Computed values

Q: What does GGA-PBEsol give for hexagonal Ag-Ni-In compound AgNi₄In (P-6m2, #187) (on the lattice of AgCu4In)?
A: The calculated band gap is 0.00 eV.